tetragonal CuLa3 (P4/mmm), (110) slab, 10.3 Å film
functional: GGA-PBEsol
surface energy per unit area: 0.8 J/m²

trigonal ZnCd2Se3 (P31m), (10-10) slab, 6.3 Å film
functional: r²SCAN
surface energy per unit area: 0.3 J/m²

KGdPdO3 (C2/m), (100) surface, 18.8 Å film
functional: PET-OMat-S (machine-learned potential)
surface energy per unit area: 0.6 J/m²

InGaAlAs3 (P3m1), (11-20) surface, 4.1 Å film
functional: r²SCAN
surface energy per unit area: 0.5 J/m²